Simulation summary

Calculations on Hf3TiIn(001) surface (Cmcm) (film 6.5 angstroms in thickness) with HISS yield an E_vac − E_F of 4.00 eV.
Calculations on Pu2Rh2In(100) surface (P4/mbm) (film 11.1 angstroms in thickness) with HSE06 yield an E_vac − E_F of 3.12 eV.
With r²SCAN, we obtain for Hf2MoPd(110) surface (Fm-3m) (film 11.5 angstroms in thickness) an E_vac − E_F of 4.26 eV.
With r²SCAN+SOC, we obtain for the (11-20) surface of NbW2AlN4 (P3m1) (7.5 Å film) an E_vac − E_F of 3.64 eV.
Calculations on the (11-20) surface of BaRhAg2In4 (R-3m) (6.9 Å film) with PBEsol yield an E_vac − E_F of 3.89 eV.
With PBEsol, we obtain for La2Pd3Zn6(10-10) surface (P-62m) (film 6.6 angstroms in thickness) an E_vac − E_F of 3.49 eV.
With SG4, we obtain for CaAu2Al(11-20) surface (R-3m) (film 6.7 angstroms in thickness) an E_vac − E_F of 3.02 eV.
Calculations on the (111) surface of Rh3Ga (Pm-3m) (10.9 Å film) with r²SCAN+SOC yield an E_vac − E_F of 4.90 eV.